DFT results

the reaction (CH3)3CNH2* → CH3C(CH2)(CH3)NH2* + H* on Ru(0001) precovered with 2.9 tmm per nm² (1.02 nm² cell, tmm: trimethylenemethane) was studied in optB88-vdW//rev-vdW-DF2 (remark: the same calculation in rev-vdW-DF2 missed its lab check on clean surfaces' barriers), where its E_a from the adsorbed reactant equals 1.16 eV and its apparent activation energy relative to the gas-phase reactant equals 0.64 eV.
(Mg, Mo)-codoped AlN in the rocksalt structure (37.5% and 12.5% of cation sites, respectively) (zero stress, one Al24Mg18Mo6N48 special quasirandom structure (SQS)) was studied in DFT (PBEsol) (remark: the same calculation in r2SCAN+rVV10 missed its lab check; an electronic state is unsure; a structure has almost no gap, so the k-mesh may be too coarse), where its total energy difference with respect to the wurtzite phase equals -59.4 meV per formula unit.
Within r²SCAN + one-dimensional multiphonon theory with HSE06 coupling, a W substitutional on In (W_In) in zinc-blende InP (spin-polarized, total moment 2 μB at charge state +1 and 1 μB at charge state 0) (remark: other routes probably dominate; such values missed their lab check badly, and real capture can be far faster) is found to have an electron capture cross section by direct multiphonon emission at 300 K for the defect in charge state +1 of 2.1e-20 cm².
Within DFT (PBEsol), the band of the N-C stretch of CH2 bonded to C and N (mixed with the rock of CH3 bonded to C; the higher in wavenumber of 2 such; one mode per cell) at the reacting site after the step Si-H* + Hf(NEt2)4 → Si-Hf(NEt2)3* + HNEt2 on Si(100)-(2×1)-H phase with all dimers doubly occupied as H–Si–Si–H (cell area 1.2 nm²) (remark: not checked against measurements; the product may have lower forms; rough, from few k-points) is found to have an infrared intensity per cell, sum of the two in-plane polarizations of 51 km/mol.